DFT results

RbBTiO4 (F-43m) was studied in PBEsol, where its atomic volume equals 15.4 Å³/atom.

Within PET-MAD-S 1.6 (machine-learned potential), LiNaAg2I4 (No. 121) is found to have an atomic volume of 36.5 Å³/atom.

Pt2CuAl (No. 47) was studied in PET-OMAD-S (machine-learned potential), where its atomic volume equals 13.6 Å³/atom.

Within LDA, Pd9CdIn2 (No. 164) is found to have an atomic volume of 15.2 Å³/atom.

LaGaOTe2 (Pca21) was studied in HSE06, where its atomic volume equals 25.4 Å³/atom.

HgZn3Se2Te2 (No. 160) (uniaxially strained by +1% along [1-100]) was studied in r²SCAN, where its atomic volume equals 27.3 Å³/atom.

full-Heusler ScNi2In was studied in r²SCAN, where its atomic volume equals 15.0 Å³/atom.

Within HSE06, CsLiAg2Br4 (No. 23) is found to have an atomic volume of 34.3 Å³/atom.